## ilmenite-type AsLiO₃ (space group No. 148), element: Li
r²SCAN+rVV10, harmonic results
softest optical mode frequency at the Γ point (r2SCAN, negative for an unstable mode): 206 cm-1
r2SCAN wavenumber of the highest optical mode at Γ excluding the non-analytical term: 746 cm-1
lowest r2SCAN vibrational frequency among modes that double the unit cell (negative for an imaginary mode): 53 cm-1
r2SCAN most negative phonon frequency (0 if no imaginary modes): 0 cm-1
highest phonon frequency calculated with r2SCAN: 785 cm-1
⟨ωph⟩ (r2SCAN): 448 cm-1